DFT results

Compound	Symmetry	System	Functional	Result
trigonal CdMg7S6Te2	P3m1	-	PBEsol	cell length a 4.147 Å; cell length c 27.07 Å
trigonal Si2CGe	P3m1	-	PBEsol	cell length a 3.419 Å; cell length c 5.959 Å
NiAl2	P-3m1	Zn substituting for Al, 1 in 18	PBEsol	cell length a 2.774 Å; cell length c 6.060 Å; ⟨d_NN⟩ (dopant site, 3-fold coordination) 2.520 Å; ΔV_atom/V_atom -0.386 %
monoclinic HfSnO4	P21/c	-	PBEsol	cell length a 5.788 Å; unit-cell parameter b 4.797 Å; cell length c 5.770 Å; ρ 8.085 g/cc; nearest-neighbor distance averaged over all atoms 2.068 Å; β (conventional cell) 112.2 deg
HfZrCN	P3m1	-	PBE	cell length a 3.216 Å; cell length c 5.538 Å
monoclinic Ge5S2Te3	Cm	-	PBEsol	cell length a 7.165 Å; unit-cell parameter b 4.016 Å; cell length c 16.33 Å
BiSb3Se2Te4	-	substitutional germanium impurity at the antimony site (Ge_{Sb}) (site 1 of 3) in a sheet, 1 in every 6 substituted	PBEsol	cell length a 4.128 Å; unit-cell parameter b 7.191 Å; out-of-plane distance between the outermost atoms 7.078 Å; ⟨d_NN⟩ (dopant site, 6-fold coordination) 2.861 Å; relative change in area per atom -1.700 %
BiSbSTe2	-	sheet	PBE	cell length a 4.232 Å; unit-cell parameter b 7.344 Å; out-of-plane distance between the outermost atoms 7.026 Å
trigonal MoPb2	P3112	substitutional tin impurity at the lead site (Sn_{Pb}), 1 in every 18 substituted	PBEsol	cell length a 5.428 Å; cell length c 7.554 Å; ⟨d_NN⟩ (dopant site, 14-fold coordination) 3.224 Å; ΔV_atom/V_atom -0.581 %
monoclinic Ge2HfN4	Cc	substitutional carbon impurity at the nitrogen site (C_{N}) (site 4 of 4), 1 in every 16 substituted	PBEsol	cell length a 6.445 Å; unit-cell parameter b 9.899 Å; cell length c 5.887 Å; ⟨d_NN⟩ (dopant site, 3-fold coordination) 1.955 Å; ΔV_atom/V_atom 0.975 %
orthorhombic TaWSi4	Cmmm	substitutional titanium impurity at the tantalum site (Ti_{Ta}), 1 in every 6 substituted	PBEsol	cell length a 4.562 Å; unit-cell parameter b 7.966 Å; cell length c 4.558 Å; ⟨d_NN⟩ (dopant site, 10-fold coordination) 2.622 Å; ΔV_atom/V_atom -0.331 %
tetragonal HfTiN2	P4/mmm	substitutional tantalum impurity at the hafnium site (Ta_{Hf}), 1 in every 8 substituted	PBEsol	cell length a 3.087 Å; cell length c 4.357 Å; ⟨d_NN⟩ (dopant site, 6-fold coordination) 2.177 Å; ΔV_atom/V_atom -0.602 %
rhombohedral graphite (carbon)	-	boron on a lattice site (B_{C}), x_B = 6.25%	rev-vdW-DF2	cell length a 2.492 Å; cell length c 9.863 Å; ⟨d_NN⟩ (dopant site, 3-fold coordination) 1.477 Å; ΔV_atom/V_atom 1.552 %
trigonal Ag9In2Sn	P-3m1	-	PBEsol	cell length a 5.887 Å; cell length c 7.152 Å
orthorhombic SnSeS	Imma	-	PBE	cell length a 7.539 Å; unit-cell parameter b 7.788 Å; cell length c 10.75 Å; ρ 4.835 g/cc; nearest-neighbor distance averaged over all atoms 2.656 Å; smallest interatomic separation 2.619 Å
monoclinic Ga3Al4As7	Cm	-	PBE	cell length a 7.042 Å; unit-cell parameter b 4.065 Å; cell length c 23.34 Å
orthorhombic ZrTiSi4	Amm2	-	LDA	cell length a 3.591 Å; unit-cell parameter b 3.572 Å; cell length c 13.95 Å; ρ 4.666 g/cc; nearest-neighbor distance averaged over all atoms 2.514 Å; smallest interatomic separation 2.387 Å
trigonal hafnium diboride (HfB2)	P-3m1	-	r2SCAN	cell length a 3.137 Å; cell length c 3.479 Å
monoclinic GaAl5As6	Cm	substitutional silicon impurity at the arsenic site (Si_{As}) (site 2 of 6), 1 in every 18 substituted	PBE	cell length a 15.06 Å; unit-cell parameter b 4.048 Å; cell length c 9.675 Å; ⟨d_NN⟩ (dopant site, 4-fold coordination) 2.436 Å; ΔV_atom/V_atom 0.038 %
Nb2W4Ta	Fmm2	-	PBE	cell length a 3.222 Å; unit-cell parameter b 4.581 Å; cell length c 32.03 Å; ρ 15.48 g/cc; nearest-neighbor distance averaged over all atoms 2.757 Å; average distance between Ta and its 14 nearest neighbours 3.015 Å
trigonal TaNbTiN3	P3	-	PBEsol	cell length a 5.143 Å; cell length c 2.845 Å
tetragonal Hf2CN	P4/mmm	-	PBEsol	cell length a 3.221 Å; cell length c 4.552 Å; ρ 13.47 g/cc; nearest-neighbor distance averaged over all atoms 2.276 Å; smallest interatomic separation 2.276 Å
monoclinic WSeTe	Pm	-	rev-vdW-DF2	cell length a 5.911 Å; unit-cell parameter b 3.417 Å; cell length c 13.71 Å
rhombohedral TiNbCN	R3m	-	PBEsol	cell length a 3.061 Å; cell length c 15.10 Å; ρ 6.782 g/cc; nearest-neighbor distance averaged over all atoms 2.146 Å; smallest interatomic separation 2.119 Å